DFT results

formula & space group & case & method & result \\
\hline
CdAgLiSiS4 & I-4 & palladium dopant on a silver site & the study of a defect (r2SCAN+rVV10, along one configuration coordinate) & acceptor emission bandwidth at RT 0.40 eV; defect electron-phonon coupling strength (Huang-Rhys S) 17.3 \\
Zn3BaS4 & P3121 & phosphorus dopant on a sulfur site & the study of a defect (r2SCAN+rVV10, along one configuration coordinate) & acceptor emission bandwidth at RT 0.35 eV; defect electron-phonon coupling strength (Huang-Rhys S) 14.3 \\
spinel Al2ZnS4 & - & phosphorus dopant on a sulfur site & the study of a defect (r2SCAN, along one configuration coordinate) & acceptor emission bandwidth at RT 0.42 eV; defect electron-phonon coupling strength (Huang-Rhys S) 12.0 \\
Al7As5Se3 & Pmc21 & germanium dopant on an arsenic site & the study of a defect (r2SCAN+rVV10, along one configuration coordinate) & acceptor emission bandwidth at RT 0.31 eV; defect electron-phonon coupling strength (Huang-Rhys S) 7.4 \\
Al2MgTe2S2 & R-3m & beryllium dopant on an aluminum site & the study of a defect (r2SCAN+rVV10, along one configuration coordinate) & acceptor emission bandwidth at RT 0.34 eV; defect electron-phonon coupling strength (Huang-Rhys S) 7.6 \\
ordered MgTe0.25Se0.75 & I-42m & lithium dopant on a magnesium site & the study of a defect (r2SCAN+rVV10, along one configuration coordinate) & acceptor emission bandwidth at RT 0.44 eV; defect electron-phonon coupling strength (Huang-Rhys S) 23.5 \\
AlZn2HgLiS5 & P1 & phosphorus dopant on a sulfur site & the study of a defect (r2SCAN+rVV10, along one configuration coordinate) & acceptor emission bandwidth at RT 0.37 eV; defect electron-phonon coupling strength (Huang-Rhys S) 15.3 \\
Al2PI3 & I-42d & tellurium dopant on an iodine site & the study of a defect (r2SCAN, along one configuration coordinate) & acceptor emission bandwidth at RT 0.35 eV; defect electron-phonon coupling strength (Huang-Rhys S) 12.9 \\
CH & P-3m1 & B on C's site & the study of a defect (r2SCAN+rVV10, along one configuration coordinate) & acceptor emission bandwidth at RT 0.57 eV; defect electron-phonon coupling strength (Huang-Rhys S) 3.3 \\
BeGeN2 & Pna21 & C on N's site & the study of a defect (r2SCAN, along one configuration coordinate) & acceptor emission bandwidth at RT 0.64 eV; defect electron-phonon coupling strength (Huang-Rhys S) 9.5 \\
FeSi7H6 & P-43m & manganese dopant on an iron site & the study of a defect (r2SCAN, along one configuration coordinate) & acceptor emission bandwidth at RT 0.42 eV; defect electron-phonon coupling strength (Huang-Rhys S) 5.8 \\
MgCu5Ba6Li5Ge4Si2S24 & P1 & phosphorus dopant on a sulfur site & r2SCAN meta-GGA & acceptor emission bandwidth at RT 0.26 eV \\
wurtz-stannite CdLi2SiS4 & - & phosphorus dopant on a sulfur site & the study of a defect (r2SCAN+rVV10, along one configuration coordinate) & acceptor emission bandwidth at RT 0.45 eV; defect electron-phonon coupling strength (Huang-Rhys S) 13.5 \\
CaYCuHgO4 & P2/m & Ni on Cu's site & the study of a defect (r2SCAN, along one configuration coordinate) & acceptor emission bandwidth at RT 0.50 eV; defect electron-phonon coupling strength (Huang-Rhys S) 10.3 \\
HfZnCuCsS4 & Ama2 & phosphorus dopant on a sulfur site & the study of a defect (r2SCAN+rVV10, along one configuration coordinate) & acceptor emission bandwidth at RT 0.26 eV; defect electron-phonon coupling strength (Huang-Rhys S) 6.7 \\
ZnBeSe2 & Pna21 & As on Se's site & the study of a defect (r2SCAN+rVV10, along one configuration coordinate) & acceptor emission bandwidth at RT 0.36 eV; defect electron-phonon coupling strength (Huang-Rhys S) 9.9 \\